Calculated properties

At the ωB97X-D3(BJ) level, an intermediate of the gas-phase ligand exchange Hf(N(CH3)2)3Cp + AlH3 → HfH(N(CH3)2)3 + AlH2Cp (singlet, with both the old and the new bonds) shows a hafnium–carbon distance for the bond that the reaction cleaves of 2.56 Å, a hafnium-carbon bond order from Mayer analysis for the bond that the reaction breaks of 0.79, an aluminum–hydrogen distance for the bond that the reaction cleaves of 1.62 Å, an aluminum-hydrogen bond order from Mayer analysis for the bond that the reaction breaks of 0.58, a Hf–H separation for the bond created by the reaction of 2.08 Å and a Mayer bond order (MBO) of the Hf–H bond created during the reaction of 0.35.